Simulation summary

When W at the (10-13)[1-210] symmetric tilt grain boundary in hcp Ru (1.5 solute atoms per nm²) is calculated with r²SCAN (remark: this method missed its lab check), the min. E_seg, E(most stable segregation site) − E(most stable site in bulk Ru) is -0.28 eV.